crystal  symmetry  case  functional  result
L12 In₃Y  -  -  r²SCAN  electrical resistivity of a square nanowire 8 nm wide at 300 K (r2SCAN, with any SOC correction) 28.4 uOhm cm; Drude momentum relaxation time of electrons at 300 K in r2SCAN, with any spin-orbit coupling correction included 8.5 fs; ρ_ph(77 K) from Ziman's resistivity formula 2.66 uOhm cm; plasma frequency (r2SCAN, with any SOC correction) 6.56 eV; d ln ρ_e-ph/dT at T = 300 K (r2SCAN, SOC-corrected where applicable) 0.347 % per K; r2SCAN electrical resistivity anisotropy ratio (max/min, including any SOC correction) 1.00
Ti₅Sc₃N₈  R3̄m  spin-orbit: if heavy  r²SCAN  electrical resistivity of a square nanowire 8 nm wide at 300 K (r2SCAN, with any SOC correction) 36.1 uOhm cm
Ca₂SrSi₆  C2/m  -  r²SCAN  electrical resistivity of a square nanowire 8 nm wide at 300 K (r2SCAN, with any SOC correction) 60.0 uOhm cm; Drude momentum relaxation time of electrons at 300 K in r2SCAN, with any spin-orbit coupling correction included 23.4 fs; r2SCAN Ziman electron-phonon resistivity at 77 K, SOC-corrected where applicable 3.03 uOhm cm; plasma frequency (r2SCAN, with any SOC correction) 2.87 eV; d ln ρ_e-ph/dT at T = 300 K (r2SCAN, SOC-corrected where applicable) 0.397 % per K; ratio of the resistivity along the least conductive direction to that along the most conductive 1.67
Zr₂YN₃  I4/mmm  -  r²SCAN  electrical resistivity of a square nanowire 8 nm wide at 300 K (r2SCAN, with any SOC correction) 32.3 uOhm cm; Drude momentum relaxation time of electrons at 300 K in r2SCAN, with any spin-orbit coupling correction included 5.5 fs; ρ_ph(77 K) from Ziman's resistivity formula 2.18 uOhm cm; plasma frequency (r2SCAN, with any SOC correction) 6.29 eV; d ln ρ_e-ph/dT at T = 300 K (r2SCAN, SOC-corrected where applicable) 0.421 % per K; r2SCAN electrical resistivity anisotropy ratio (max/min, including any SOC correction) 1.26
Cd₅Li₂  C2/c  -  r²SCAN  electrical resistivity of a square nanowire 8 nm wide at 300 K (r2SCAN, with any SOC correction) 26.6 uOhm cm; Drude momentum relaxation time of electrons at 300 K in r2SCAN, with any spin-orbit coupling correction included 11.1 fs; r2SCAN Ziman electron-phonon resistivity at 77 K, SOC-corrected where applicable 2.17 uOhm cm; plasma frequency (r2SCAN, with any SOC correction) 6.31 eV; d ln ρ_e-ph/dT at T = 300 K (r2SCAN, SOC-corrected where applicable) 0.353 % per K; ratio of the resistivity along the least conductive direction to that along the most conductive 1.20
Ti3Se  Cmcm  -  r²SCAN  electrical resistivity of a square nanowire 8 nm wide at 300 K (r2SCAN, with any SOC correction) 109.9 uOhm cm; Drude momentum relaxation time of electrons at 300 K in r2SCAN, with any spin-orbit coupling correction included 10.8 fs; r2SCAN Ziman electron-phonon resistivity at 77 K, SOC-corrected where applicable 10.65 uOhm cm; plasma frequency (r2SCAN, with any SOC correction) 2.28 eV; d ln ρ_e-ph/dT at T = 300 K (r2SCAN, SOC-corrected where applicable) 0.380 % per K; r2SCAN electrical resistivity anisotropy ratio (max/min, including any SOC correction) 1.06
GaTi₂N  P6₃/mmc  -  r²SCAN  electrical resistivity of a square nanowire 8 nm wide at 300 K (r2SCAN, with any SOC correction) 33.7 uOhm cm; Drude scattering time τ at 300 K 15.7 fs; r2SCAN Ziman electron-phonon resistivity at 77 K, SOC-corrected where applicable 2.07 uOhm cm; Drude plasma frequency calculated with r2SCAN 3.77 eV; d ln ρ_e-ph/dT at T = 300 K (r2SCAN, SOC-corrected where applicable) 0.423 % per K; r2SCAN electrical resistivity anisotropy ratio (max/min, including any SOC correction) 1.14
LaRuSi  P4/nmm  -  r²SCAN  electrical resistivity of a square nanowire 8 nm wide at 300 K (r2SCAN, with any SOC correction) 54.4 uOhm cm; Drude momentum relaxation time of electrons at 300 K in r2SCAN, with any spin-orbit coupling correction included 7.4 fs; r2SCAN Ziman electron-phonon resistivity at 77 K, SOC-corrected where applicable 9.76 uOhm cm; plasma frequency (r2SCAN, with any SOC correction) 3.53 eV; d ln ρ_e-ph/dT at T = 300 K (r2SCAN, SOC-corrected where applicable) 0.358 % per K; ratio of the resistivity along the least conductive direction to that along the most conductive 1.34
Zn₄Rh  I4/m  -  r²SCAN  electrical resistivity of a square nanowire 8 nm wide at 300 K (r2SCAN, with any SOC correction) 26.8 uOhm cm; Drude momentum relaxation time of electrons at 300 K in r2SCAN, with any spin-orbit coupling correction included 8.5 fs; ρ_ph(77 K) from Ziman's resistivity formula 3.15 uOhm cm; plasma frequency (r2SCAN, with any SOC correction) 5.97 eV; d ln ρ_e-ph/dT at T = 300 K (r2SCAN, SOC-corrected where applicable) 0.348 % per K; r2SCAN electrical resistivity anisotropy ratio (max/min, including any SOC correction) 1.01
TiO  P-62m  -  r²SCAN  electrical resistivity of a square nanowire 8 nm wide at 300 K (r2SCAN, with any SOC correction) 68.4 uOhm cm; Drude momentum relaxation time of electrons at 300 K in r2SCAN, with any spin-orbit coupling correction included 53.1 fs; r2SCAN Ziman electron-phonon resistivity at 77 K, SOC-corrected where applicable 1.67 uOhm cm; plasma frequency (r2SCAN, with any SOC correction) 1.93 eV; d ln ρ_e-ph/dT at T = 300 K (r2SCAN, SOC-corrected where applicable) 0.454 % per K; r2SCAN electrical resistivity anisotropy ratio (max/min, including any SOC correction) 1.14
AlTi₃C₂ MAX phase  -  -  r²SCAN  electrical resistivity of a square nanowire 8 nm wide at 300 K (r2SCAN, with any SOC correction) 23.9 uOhm cm; Drude momentum relaxation time of electrons at 300 K in r2SCAN, with any spin-orbit coupling correction included 26.6 fs; r2SCAN Ziman electron-phonon resistivity at 77 K, SOC-corrected where applicable 1.03 uOhm cm; plasma frequency (r2SCAN, with any SOC correction) 3.30 eV; d ln ρ_e-ph/dT at T = 300 K (r2SCAN, SOC-corrected where applicable) 0.457 % per K; r2SCAN electrical resistivity anisotropy ratio (max/min, including any SOC correction) 5.21
Ca4RhIn  F-43m  spin-orbit: if heavy  r²SCAN  electrical resistivity of a square nanowire 8 nm wide at 300 K (r2SCAN, with any SOC correction) 130.8 uOhm cm
Ti6C2N  P42/mnm  -  r²SCAN  electrical resistivity of a square nanowire 8 nm wide at 300 K (r2SCAN, with any SOC correction) 31.1 uOhm cm; Drude momentum relaxation time of electrons at 300 K in r2SCAN, with any spin-orbit coupling correction included 12.6 fs; r2SCAN Ziman electron-phonon resistivity at 77 K, SOC-corrected where applicable 1.98 uOhm cm; plasma frequency (r2SCAN, with any SOC correction) 3.75 eV; relative temperature coefficient of the electron-phonon resistivity, d(ln ρ)/dT, at 300 K 0.439 % per K; r2SCAN electrical resistivity anisotropy ratio (max/min, including any SOC correction) 1.52
Cu₈Mg₃Li  R3m  -  r²SCAN  electrical resistivity of a square nanowire 8 nm wide at 300 K (r2SCAN, with any SOC correction) 22.0 uOhm cm; Drude scattering time τ at 300 K 19.1 fs; r2SCAN Ziman electron-phonon resistivity at 77 K, SOC-corrected where applicable 1.21 uOhm cm; Drude plasma frequency calculated with r2SCAN 5.64 eV; d ln ρ_e-ph/dT at T = 300 K (r2SCAN, SOC-corrected where applicable) 0.367 % per K; r2SCAN electrical resistivity anisotropy ratio (max/min, including any SOC correction) 1.28
MgSc₃O  Pm3̄m  -  r²SCAN  electrical resistivity of a square nanowire 8 nm wide at 300 K (r2SCAN, with any SOC correction) 57.1 uOhm cm; Drude momentum relaxation time of electrons at 300 K in r2SCAN, with any spin-orbit coupling correction included 21.7 fs; r2SCAN Ziman electron-phonon resistivity at 77 K, SOC-corrected where applicable 2.42 uOhm cm; plasma frequency (r2SCAN, with any SOC correction) 2.84 eV; relative temperature coefficient of the electron-phonon resistivity, d(ln ρ)/dT, at 300 K 0.403 % per K; r2SCAN electrical resistivity anisotropy ratio (max/min, including any SOC correction) 1.00
Al₂NaGe₂  P6₃/mmc  -  r²SCAN  electrical resistivity of a square nanowire 8 nm wide at 300 K (r2SCAN, with any SOC correction) 34.1 uOhm cm; Drude momentum relaxation time of electrons at 300 K in r2SCAN, with any spin-orbit coupling correction included 8.7 fs; ρ_ph(77 K) from Ziman's resistivity formula 4.87 uOhm cm; plasma frequency (r2SCAN, with any SOC correction) 4.40 eV; d ln ρ_e-ph/dT at T = 300 K (r2SCAN, SOC-corrected where applicable) 0.365 % per K; r2SCAN electrical resistivity anisotropy ratio (max/min, including any SOC correction) 1.09
AlZr₄Ge₇  I4̄m2  -  r²SCAN  electrical resistivity of a square nanowire 8 nm wide at 300 K (r2SCAN, with any SOC correction) 49.9 uOhm cm; Drude momentum relaxation time of electrons at 300 K in r2SCAN, with any spin-orbit coupling correction included 23.7 fs; r2SCAN Ziman electron-phonon resistivity at 77 K, SOC-corrected where applicable 3.66 uOhm cm; Drude plasma frequency calculated with r2SCAN 2.70 eV; d ln ρ_e-ph/dT at T = 300 K (r2SCAN, SOC-corrected where applicable) 0.374 % per K; r2SCAN electrical resistivity anisotropy ratio (max/min, including any SOC correction) 2.71
Ru₃Zr₂Y  P3̄m1  spin-orbit: if heavy  r²SCAN  electrical resistivity of a square nanowire 8 nm wide at 300 K (r2SCAN, with any SOC correction) 20.6 uOhm cm
GaNb₂C MAX phase  -  -  r²SCAN  electrical resistivity of a square nanowire 8 nm wide at 300 K (r2SCAN, with any SOC correction) 28.9 uOhm cm; Drude momentum relaxation time of electrons at 300 K in r2SCAN, with any spin-orbit coupling correction included 9.9 fs; r2SCAN Ziman electron-phonon resistivity at 77 K, SOC-corrected where applicable 2.92 uOhm cm; plasma frequency (r2SCAN, with any SOC correction) 4.58 eV; d ln ρ_e-ph/dT at T = 300 K (r2SCAN, SOC-corrected where applicable) 0.400 % per K; ratio of the resistivity along the least conductive direction to that along the most conductive 2.75
NiYGe₂  Cmcm  -  r²SCAN  electrical resistivity of a square nanowire 8 nm wide at 300 K (r2SCAN, with any SOC correction) 36.8 uOhm cm; Drude momentum relaxation time of electrons at 300 K in r2SCAN, with any spin-orbit coupling correction included 8.8 fs; r2SCAN Ziman electron-phonon resistivity at 77 K, SOC-corrected where applicable 4.44 uOhm cm; plasma frequency (r2SCAN, with any SOC correction) 4.62 eV; d ln ρ_e-ph/dT at T = 300 K (r2SCAN, SOC-corrected where applicable) 0.357 % per K; r2SCAN electrical resistivity anisotropy ratio (max/min, including any SOC correction) 1.94
Ti4AgIn  Cmmm  -  r²SCAN  electrical resistivity of a square nanowire 8 nm wide at 300 K (r2SCAN, with any SOC correction) 57.2 uOhm cm; Drude momentum relaxation time of electrons at 300 K in r2SCAN, with any spin-orbit coupling correction included 13.0 fs; r2SCAN Ziman electron-phonon resistivity at 77 K, SOC-corrected where applicable 4.33 uOhm cm; plasma frequency (r2SCAN, with any SOC correction) 3.30 eV; relative temperature coefficient of the electron-phonon resistivity, d(ln ρ)/dT, at 300 K 0.378 % per K; r2SCAN electrical resistivity anisotropy ratio (max/min, including any SOC correction) 1.04
NbZr₄C₅  C2/m  spin-orbit: if heavy  r²SCAN  electrical resistivity of a square nanowire 8 nm wide at 300 K (r2SCAN, with any SOC correction) 42.1 uOhm cm
Sr4Cd3Si5  P-6m2  -  r²SCAN  electrical resistivity of a square nanowire 8 nm wide at 300 K (r2SCAN, with any SOC correction) 53.5 uOhm cm; Drude momentum relaxation time of electrons at 300 K in r2SCAN, with any spin-orbit coupling correction included 7.5 fs; r2SCAN Ziman electron-phonon resistivity at 77 K, SOC-corrected where applicable 9.55 uOhm cm; plasma frequency (r2SCAN, with any SOC correction) 3.58 eV; relative temperature coefficient of the electron-phonon resistivity, d(ln ρ)/dT, at 300 K 0.352 % per K; r2SCAN electrical resistivity anisotropy ratio (max/min, including any SOC correction) 926.74
Sc₄As₃Se  Cmmm  -  r²SCAN  electrical resistivity of a square nanowire 8 nm wide at 300 K (r2SCAN, with any SOC correction) 32.2 uOhm cm; Drude momentum relaxation time of electrons at 300 K in r2SCAN, with any spin-orbit coupling correction included 20.3 fs; r2SCAN Ziman electron-phonon resistivity at 77 K, SOC-corrected where applicable 1.69 uOhm cm; plasma frequency (r2SCAN, with any SOC correction) 3.83 eV; d ln ρ_e-ph/dT at T = 300 K (r2SCAN, SOC-corrected where applicable) 0.386 % per K; ratio of the resistivity along the least conductive direction to that along the most conductive 1.03